{"compound": "rhombohedral La6Mg3N", "space_group": "No. 166", "method": "r2SCAN", "spontaneous magnetization [T]": 0.090, "Fermi-level spin polarization [%]": 8}
{"compound": "monoclinic BaNi2", "space_group": "No. 11", "method": "r²SCAN+rVV10", "spontaneous magnetization [T]": 0.16, "Fermi-level spin polarization [%]": -16}